Computed values

formula; space group; system; method; remark; result
AgThNTe; P4/nmm; gap: HSE06, wavelength: 795, thickness: 500; an independent-particle absorption spectrum (r2SCAN, shifted to HSE06's gap); -; "calculated absorption onset offset E_onset − Eg 0.09 eV; real part of the complex refractive index at 795 nm 3.20; Δn(795 nm) 0.095"
MgAl2Te4; I-4; -; r2SCAN+rVV10; -; magnetic moment 0.00 μ_B/atom
AgSn2P3; Cmc21; (110) surface; r2SCAN+rVV10; -; surface energy γ 0.66 J/m^2
Tl2CdSnS4; I-42m, no. 121; -; r²SCAN; -; atomic volume 26.2 Å³/atom
BeSi2CN2; I-4m2, no. 119; -; HSE06; -; atomic volume 8.9 Å³/atom
Tl2Ca2O5; Cmc2_1, no. 36; -; r²SCAN; -; atomic volume 14.1 Å³/atom
VO; Pmmn, no. 59; start: r²SCAN; spin-polarised G₀W₀@r2SCAN (with PBEsol+U's spin-orbit coupling added); -; "QP gap Eg (G0W0/r2SCAN, with spin-orbit interaction) 2.39 eV; CBM exchange splitting Δex (G₀W₀/r²SCAN + SOC) 0.00 eV; r2SCAN+G0W0+SOC separation between the conduction band edge and the lowest unoccupied d state 0.00 eV"
CaV2O6; P312; -; r2SCAN+U; -; atomic volume 16.8 Å³/atom
La3PdGa3Si2; P-62m, no. 189; spin-orbit: if heavy; r²SCAN; -; r2SCAN square-wire resistivity ρ (w = 8 nm, T = 300 K, any SOC correction included) 111.6 micro-ohm cm
NaMgBrCl2; Pnma, no. 62; (101) surface plane; r²SCAN; -; surface energy γ 0.27 J/m^2
wadeite-type Tl2TiSi3O9; -; -; r²SCAN; -; magnetic moment 0.00 μ_B/atom
La7Mg2N8; P-3m1; -; GGA-PBEsol; -; "shear modulus G 53 GPa; Young modulus 140 GPa"
Ti3N; R-3c, no. 167; spin-orbit: if heavy; r²SCAN; -; "electrical resistivity due to phonon scattering at 300 K in the direction of highest conductivity (r²SCAN plus any spin-orbit coupling correction) 53.91 micro-ohm cm; maximum-to-minimum directional resistivity ratio from r2SCAN with any spin-orbit coupling correction 2.00; ρph(77 K) from Ziman's resistivity formula 7.65 micro-ohm cm; relative increase in electron-phonon resistivity with temperature at 300 K in r²SCAN (spin-orbit correction included, if any) 0.407 % per K; r2SCAN Drude scattering time τ of electrons at 300 K, including any SOC correction 7.8 fs; bare plasma frequency from the r2SCAN functional, after any correction for spin-orbit effects 2.79 eV"
MgV4O9; P4/n, no. 85; -; r2SCAN+U; without scattering by spins; "lattice thermal conductivity along the a axis at 300 K from the Boltzmann transport equation with r2SCAN+U 2.04 W m-1 K-1; lattice thermal conductivity along the b axis at 300 K (BTE, r2SCAN+U) 2.04 W m-1 K-1; κph ∥ c (300 K, BTE, r2SCAN with Hubbard U) 1.31 W m-1 K-1; r2SCAN+U Boltzmann-transport lattice thermal conductivity κl along the highest-κ direction at 300 K 2.04 W m-1 K-1; average lattice thermal conductivity of the isotopically pure crystal at 300 K (BTE, r2SCAN+U) 1.81 W m-1 K-1"
CsLa(SeO3)I2; P2_1/m, no. 11; temperature: 300; Boltzmann equation in r2SCAN; -; ⟨Γ/ω⟩ (phonon BTE, r2SCAN, 300 K) 9.40 %
Cs4ZnSnBi2Te2; C2; -; HSE06; -; magnetic moment 0.00 μ_B/atom